First-principles data

rev-vdW-DF2 predicts that Rh(100) slab with a CH₃O adsorbate layer (simulation cell of 1.16 nm² in the surface plane) (remark: a forced packing, past saturation) has a ΔEf per adsorbate at θ = 11.2 nm⁻² (ref. CH₄(g), H₂O(g), H₂(g)) of 1.42 eV.